Simulation summary

monoclinic Ge₇Sn₅ (Cm, monoclinic), Si dopant on a Ge site (site 2 of 7), 7.14% Si substitution by DFT-PBEsol → DOS near EF (about ±0.4 eV) 0.110 states/eV per atom
orthorhombic Ge₃SiSn₂ (Pmm2, orthorhombic), Bi dopant on a Ge site (next to 2 Ge and 2 Si), 1/12 substitution by DFT (LDA) → DOS near EF (about ±0.4 eV) 0.207 states/eV per atom
tetragonal Hf₁₂In₃Mg (P4/mmm, tetragonal), neutral In antisite on the Hf site (site 4 of 5), 32 atoms per supercell by v2-sregTM → DOS near EF (about ±0.4 eV) 0.865 states/eV per atom
GeSiC (P1), neutral Si-on-C antisite (site 4 of 4), 48-atom cell by HISS → DOS near EF (about ±0.4 eV) 0.092 states/eV per atom
orthorhombic Ga₂MgZn₆ (Immm, orthorhombic) by BEEF-vdW → DOS near EF (about ±0.4 eV) 0.335 states/eV per atom
cubic CrPt₁₂V₃ (Im3̄m, cubic) by DFT-PBEsol → DOS near EF (about ±0.4 eV) 0.982 states/eV per atom, electron spin polarization in an energy window around EF 58.49 %, highest spin magnetic moment among all atomic sites 3.067 Bohr magnetons, magnetocrystalline anisotropy energy (positive for an easy axis) 0.000 meV atom⁻¹, magnetocrystalline anisotropy energy density (positive for an easy axis) 0.000 MJ/m³, orbital moment of the most magnetic element 0.087 Bohr magnetons
trigonal AlCo₃Cu₄ (P3m1, trigonal) by TASK → DOS near EF (about ±0.4 eV) 0.496 states/eV per atom, electron spin polarization in an energy window around EF -49.13 %, highest spin magnetic moment among all atomic sites 1.941 Bohr magnetons
tetragonal Al₃GaLa (I4mm, tetragonal), neutral Al monovacancy (4-fold site), 45 atoms per supercell by DFT-PBEsol → DOS near EF (about ±0.4 eV) 0.462 states/eV per atom
orthorhombic Nb₃Ta₅W₈ (Cmm2, orthorhombic) by DFT-PBEsol → DOS near EF (about ±0.4 eV) 0.757 states/eV per atom, shear modulus (VRH average) 84.67 GPa, E_VRH 229.1 GPa, VRH Poisson's ratio 0.353
cubic FeTa₃ (Pm3̄n, cubic) by BEEF-vdW → DOS near EF (about ±0.4 eV) 0.797 states/eV per atom
monoclinic N₄TaTi₂Zr (P2/m, monoclinic), Sb dopant on a Ta site, 1/4 substitution by hybrid DFT (HSE06) → DOS near EF (about ±0.4 eV) 0.311 states/eV per atom
NbGe2 (P3212) by r2SCAN+rVV10 → DOS near EF (about ±0.4 eV) 0.331 states/eV per atom
orthorhombic IrLaZn (Pnma, orthorhombic), neutral La antisite on the Ir site, 24 atoms per supercell by DFT-PBEsol → DOS near EF (about ±0.4 eV) 0.595 states/eV per atom
Ba5Ag3 (Fmmm), neutral Ba interstitial, 32-atom cell by DFT (r2SCAN) → DOS near EF (about ±0.4 eV) 0.971 states/eV per atom
monoclinic NbPd₂Si₂W (P2₁/m, monoclinic) by DFT (r2SCAN) → DOS near EF (about ±0.4 eV) 0.437 states/eV per atom
TaRhCoZn (I-4m2) by DFT-PBEsol → DOS near EF (about ±0.4 eV) 0.408 states/eV per atom
Sr2AgCu3As4 (P-4m2) by v2-sregTM → DOS near EF (about ±0.4 eV) 0.339 states/eV per atom
tetragonal Cd₅Ge₂La₈Mg (I4/mmm, tetragonal) by SG4 → DOS near EF (about ±0.4 eV) 0.966 states/eV per atom, mixing energy relative to Mg₃La₄Ge and Cd₃La₄Ge in the P4/mmm structure 1.687 meV atom⁻¹
rhombohedral Fe₂O₆ScSn (R3, rhombohedral), Bi dopant on a Sn site, 1/4 substitution by DFT (r2SCAN) (remark: doubtful) → DOS near EF (about ±0.4 eV) 0.338 states/eV per atom, total spin moment per cell 0.459 Bohr magnetons
tetragonal Ir₄PdY₅ (P4/mmm, tetragonal) by DFT (r2SCAN) → DOS near EF (about ±0.4 eV) 0.454 states/eV per atom
cubic Ni₇Si (Fm3̄m, cubic) by DFT-PBEsol → DOS near EF (about ±0.4 eV) 1.284 states/eV per atom, highest spin magnetic moment among all atomic sites 0.498 Bohr magnetons
Sc2PBi (R-3m), La substituting for Sc, 1 in 14 by r2SCAN+SOC → DOS near EF (about ±0.4 eV) 0.369 states/eV per atom
tetragonal AlCo₃Ga₂ (P4/mmm, tetragonal), neutral Co monovacancy (next to 4 Al and 4 Ga), 24 atoms per supercell by DFT (r2SCAN) (remark: doubtful) → DOS near EF (about ±0.4 eV) 0.345 states/eV per atom, electron spin polarization in an energy window around EF 6.56 %, total spin moment per cell 1.752 Bohr magnetons, highest spin magnetic moment among all atomic sites 0.962 Bohr magnetons
Au7Cd2Ag (Cm) by DFT (r2SCAN) → DOS near EF (about ±0.4 eV) 0.276 states/eV per atom, mixing energy relative to Au₇Ag₃ and Au₇Cd₃ in the C2/m structure -8.303 meV atom⁻¹
V6RhCo (Pm-3) by optB86b-vdW → DOS near EF (about ±0.4 eV) 1.040 states/eV per atom
CuSbSe (P213) by DFT (r2SCAN) → DOS near EF (about ±0.4 eV) 0.481 states/eV per atom, shear modulus (VRH average) 10.50 GPa, E_VRH 30.06 GPa, C11 76.21 GPa, C12 70.55 GPa, C44 23.16 GPa
tetragonal Nb₃Ni₂ (I4/mmm, tetragonal), neutral Ni monovacancy, 25 atoms per supercell by hybrid DFT (HSE06) → DOS near EF (about ±0.4 eV) 0.696 states/eV per atom
C1b MnPtSn by DFT (r2SCAN) → DOS near EF (about ±0.4 eV) 0.522 states/eV per atom, electron spin polarization in an energy window around EF -15.98 %, shear modulus (VRH average) 31.63 GPa, E_VRH 87.11 GPa, C11 154.1 GPa, C12 99.67 GPa
La2Rh3PtP4 (C222) by vdW-DF3-opt2 → DOS near EF (about ±0.4 eV) 0.517 states/eV per atom
cubic AlLa₃O (Pm3̄m, cubic) by DFT (LDA) → DOS near EF (about ±0.4 eV) 0.712 states/eV per atom
orthorhombic Ge₂Sn₃ (F222, orthorhombic), Sb dopant on a Sn site (site 2 of 3), 1/18 substitution by DFT (r2SCAN) → DOS near EF (about ±0.4 eV) 0.169 states/eV per atom
L12 Ni3Ge (Pm-3m), Mo substituting for Ge, 11.1% Mo by DFT-PBEsol → DOS near EF (about ±0.4 eV) 0.618 states/eV per atom